Calculated properties

According to PBE, Ca3MgF8 [Pm-3m] (remark: doubtful: the cell and its end members may not have kept one structure) has an energy of mixing from CaF2 and MgF2 in the Fm-3m structure of 28.25 meV/atom. According to LDA, SrMg [Cmmm, No. 65] has a volume of 34 Å³/atom. According to PBEsol, a neutral Ta-on-Nb antisite defect (TaNb) (site 2 of 2) in ordered Ta0.25Nb0.75N [P-6m2, No. 187] (simulation box of 32 atoms) has a density of states within about 0.4 eV of the Fermi level of 0.197 states/eV per atom. According to LDA, Y substituting for Ba in cubic BaF2 [Fm-3m] (1 in 8) (remark: doubtful) has a net spin moment of the cell of 0.106 μB and a largest spin moment on one atom of 0.002 μB. According to HSE06@PBE, a sheet of ordered GaTe0.5Se0.5 [R3m, No. 160] (1 layer thick) (remark: doubtful) has an electron affinity of 3.5 eV. At the r²SCAN level, the NiAs-type NiBi (10-10) surface [P63/mmc, No. 194] (film thickness 7.1 Å) shows a density of states within about 0.2 eV of the Fermi level of 0.897 states/eV per atom. According to r²SCAN, the ordered CdSe0.2Te0.8 (11-20) surface [R3m, No. 160] (film thickness 9.2 Å) (remark: doubtful: it includes the strain energy of another functional's geometry) has a surface energy of 0.3 J/m2. At the PBE level, a (111) film of Mo (about 13 Å thick, with indium in place of the outermost molybdenum) shows a work function of 4.4 eV. According to PBEsol, Cd4Zn2Te3S3 [C2, No. 5] has an electron effective mass of 0.08 m_e. At the LDA level, the ordered Si0.5Ge0.5 (001) surface [Pmma, No. 51] (film thickness: 11.1 Å, termination: H) shows an ionization potential of 4.9 eV. At the r²SCAN level, a neutral Ta vacancy (site 3 of 3) in Ta3Al5 [P4/mmm] (32-atom cell, Al-rich) (remark: doubtful: it includes the strain energy of another functional's geometry) shows a formation energy of 0.4 eV. According to PBE, an O dopant on a N site (ON) (next to 3 Ge) in Zr3Ge3N8 [R3, No. 146] (site fraction 1/16) has a lattice constant a of 10.23 Å, a lattice constant c of 6.515 Å, a mean distance from the doped site to its 3 nearest neighbours of 2.079 Å and a change in volume per atom of 2.317 %. According to HSE06, TiO2 [P6222, No. 180] has a calculated band gap of 4.9 eV. Measurements on TiO2 (phase not stated) find a band gap of 3.0 eV (298 K). At the r2SCAN+rVV10 level, the Cu3Au-type MnPt3 (111) surface (film thickness 11.2 Å) shows a work function of 5.2 eV. At the LDA level, Ga substituting for Si in Ge2SiC [R3m] (1 in 7) shows a density of states within about 0.4 eV of the Fermi level of 0.167 states/eV per atom. At the WC level, the CeRh2P2 (100) surface [P4/nmm, No. 129] (film thickness 8.2 Å) shows a work function of 4.0 eV. At the PBE0@PBE level, the (11-20) surface of TlAlPAs [P3m1] (8.2 Å film) shows a calculated band gap of 2.4 eV. At the LDA level, Sc2InAl3N6 [P31m] (remark: doubtful: it includes the strain energy of another functional's geometry) shows a formation energy of -1.5 eV/atom. At the HSE06@PBE level, MgSnZn8O10 [P-4, No. 81] shows a calculated band gap of 1.4 eV. At the revPBE level, a (111) film of ordered Mg0.75Cd0.25 (about 8 Å thick, with bismuth in place of the outermost cadmium) shows a work function of 3.5 eV. At the PBEsol level, GdAl2GaO6 [Cm, No. 8] shows a formation energy of -2.8 eV/atom. At the PBEsol level, the fluorite-type PtGa2 (110) surface (film thickness 10.5 Å) shows a density of states within about 0.2 eV of the Fermi level of 0.396 states/eV per atom. At the HSE06@PBE level, the (10-10) surface of LiCl [P63mc] (13.6 Å film) shows a calculated smallest direct gap of 7.014 eV. Experiment gives bulk LiCl (NaCl structure, Fm-3m) a band gap of 9.3 eV. According to PBEsol, a Li dopant on a Cu site (LiCu) in GeCu2O4 [Fddd, No. 70] (site fraction 1/8) has a largest spin moment on one atom of 0.473 μB.